Computed values

Within r²SCAN+rVV10, SiBr4 on clean NiSi(010) (Pnma setting, b the shortest axis) (non-dissociative adsorption, θ = 0.89 nm⁻²) (remark: the thin slab distorts; the surface is metastable, as it has a lower form; at best metastable, as a reacted form is lower in r2SCAN+rVV10) is found to have a shortest Br_ads–Ni_surf bond distance of 2.57 Å and a maximum change in Br–Si bond length upon adsorption of 0.047 Å.